crystal & case & method & remark & co-adsorption energy of both molecules before reaction (negative if bound) [eV] & reaction energy (from the separated reactants to the separated products) [eV] & reaction energy (from the separated reactants to the adsorbed products, before desorption) [eV] & desorption energy of the gaseous product [eV] \\
\hline
OH-terminated α-cristobalite SiO$_{2}$(101) (4.9 single silanols/nm²) & etch step (*CH2)2(*O)SiF + HF(g) + H2O(g) → (*CH2)(*O)SiF2 + *CH3 + H2O(g) (HF breaking the Si-C back bond, with H2O as the proton's relay; CH2 in place of two of the site's O neighbours), periodic surface cell, 1.63 nm² in area & RPBE//r²SCAN+rVV10 & not checked against measurements & -0.78 & -0.26 & -0.47 & 0.22 \\